With r2SCAN+rVV10, we obtain for Cs2PbBr4 [No. 12] (-1% (010) biaxial strain) a volume per atom of 38.4 Å3/atom. With PBEsol, we obtain for RbLi2F3 [No. 71] an electron effective mass of 0.56 m_e. Calculations on Ru2Ir2Co [Immm] with r2SCAN yield a magnetization M of 0.38 Bohr magnetons per atom. With PBEsol, we obtain for Ba2CdTe2F2 [P-4m2] (on the lattice of Ba2ZnTe2F2) a lowest optical phonon frequency at Γ (imaginary shown as negative) of 50.76 cm⁻¹. In experiments on unstrained ZnSe (F-43m), the electronic permittivity is 6 and the refractive index is 2.44 (at 2300 nm). With r2SCAN+D4, we obtain for wurtzite ZnSe [P63mc] (-4.5% biaxial strain in the (10-10) plane, other dimensions held) a lowest optical phonon frequency at Γ (imaginary shown as negative) of 40.51 cm⁻¹, a relative permittivity εr (electronic contribution, averaged over directions) of 6.276 and a long-wavelength index of refraction (isotropic average) of 2.505. With RS-DDH+SOC, we obtain for CdZn5O6 [No. 21] (with the lattice vectors of MgZn5O6) a calculated Eg (direct) of 2.414 eV. With TM, we obtain for HfIrSi2 [No. 31] a volume per atom of 14.9 Å3/atom. With LDA, we obtain for sodium hydrogen sulfide [No. 11] a calculated electronic band gap of 3.09 eV. With r2SCAN+rVV10, we obtain for ScInAlN3 [No. 156] (under biaxial strain of +2% in the (0001) plane, other dimensions fixed) an elastic strain energy of 14.16 meV atom⁻¹ and a mean in-plane stress (negative in compression) of 10.32 GPa. Calculations on Cd2Mg3ZnS6 [P1] with PBEsol yield a longitudinal acoustic velocity (polycrystalline average) of 5.088 km/s, a transverse sound velocity vt of the polycrystalline aggregate of 2.412 km/s and a θD^el of 285.7 K. With r2SCAN, we obtain for Ga4AsP3 [No. 8] a mass per unit volume of 4.451 g/cm³, a mean NN distance of 2.369 Å, a lattice constant a of 14.45 Å, a b lattice parameter of 3.879 Å, a unit-cell edge length c of 6.717 Å and a conventional unit cell angle β of 117.7 °. With HSE06, we obtain for Sr4S3Se [No. 221] a calculated electronic band gap of 3.36 eV. With r2SCAN, we obtain for ThNBr [P4/nmm] (remark: doubtful: it relaxed to a cell whose proportions differ from the given one's by over 8%) a volume per atom of 22.5 Å3/atom. Experiment gives Ca2Ta2O7 (pyrochlore, Fd-3m) at ambient pressure a = 10.42 Å. Calculations on calcium pyrotantalate [No. 227] (at 7.5 gigapascals) with r2SCAN yield a lattice constant a of 10.29 Å, a mass per unit volume of 6.764 g/cm³, a mean NN distance of 2.030 Å, a shortest Ca–X distance (X in the first shell) of 2.227 Å, a largest Ca–ligand distance in the first coordination shell of 2.227 Å and a volume strain εV of -4.156 %. With r2SCAN+D3(BJ), we obtain for AlPSeS2 [No. 12] an E_form of -0.57 eV per atom. In experiments on PtO (P42/mmc), the highest zone-centre phonon is 657 cm⁻¹ (B1g, highest of Raman-active modes only, Raman scattering). With r2SCAN, we obtain for PtS-type platinum monoxide (remark: without LO-TO splitting) a highest-frequency Γ mode without LO–TO splitting of 642 cm⁻¹. With HSE06, we obtain for eta-Ti3N2 a density of states within about 0.2 eV of the Fermi energy of 0.260 states/eV per atom. Calculations on BeMg3Se4 [I-42m] (on the lattice of BeMg3S4) with B3LYP+SOC yield a calculated Eg (direct) of 4.207 eV. With vdW-DF2, we obtain for SrO2 [Immm] (on the lattice of CaO2) a lowest optical phonon frequency at Γ (imaginary shown as negative) of 250.6 cm⁻¹. With SCAN+rVV10, we obtain for FeGa2Te4 [No. 111] (remark: not the ground state) a volume per atom of 29.9 Å3/atom. With PBEsol, we obtain for CoMn8 [No. 139] (remark: not the ground state; doubtful) a bulk modulus B of 310 GPa. With PBEsol, we obtain for HZO [No. 7] (+0.5% (001) biaxial strain) a lowest optical phonon frequency at Γ (imaginary shown as negative) of 123.2 cm⁻¹, a relative permittivity εr (electronic contribution, averaged over directions) of 5.329 and a long-wavelength index of refraction (isotropic average) of 2.308. With HSE06, we obtain for Pd2AgZn [No. 123] (with the lattice vectors of Au2AgZn) a calculated electronic band gap of 0.00 eV. Calculations on Sb2Se3S [No. 8] with rVV10 yield a G_VRH of 10.63 GPa, a VRH-averaged elastic modulus E of 28.08 GPa, a frequency of the highest optical mode at Γ in the computed cell of 295.7 cm⁻¹, an E_mix (ref. SbSe2 and SbS2, both C2/m) of -6.667 meV atom⁻¹ and a VRH Poisson's ratio of 0.321. Calculations on CsRb2BiF6 [No. 146] (-1% (0001) biaxial strain) with r2SCAN yield a static εr of 6.2. With N12, we obtain for Ni3PdC [No. 221] a lowest optical phonon frequency at Γ (imaginary shown as negative) of -60.65 cm⁻¹. Calculations on BSi2As [I-42d] (at 3 GPa) with PBEsol yield a lowest optical phonon frequency at Γ (imaginary shown as negative) of 141.6 cm⁻¹. With r2SCAN, we obtain for HfPdZn2 [No. 123] a volume per atom of 16.2 Å3/atom. Calculations on antiperovskite La3InO [No. 221] (+2.25% uniaxial deformation along [110]) with r2SCAN yield a mass per unit volume of 6.838 g/cm³, a mean NN distance of 2.752 Å, a shortest In–X distance (X in the first shell) of 3.573 Å, a largest In–ligand distance in the first coordination shell of 3.677 Å and an average Poisson strain of -0.583 %. With r2SCAN, we obtain for MnCo [No. 51] (remark: doubtful) a volume per atom of 12.1 Å3/atom. Calculations on Li2In [I4/mmm] with HSE06 yield a calculated electronic band gap of 0.00 eV. With PBEsol, we obtain for NbVAl2 [No. 139] an in-plane ρ0 × λ (⊥ c) of 11.55 10⁻¹⁶ Ω m² and a ρλ along the c-axis of 7.285 10⁻¹⁶ Ω m².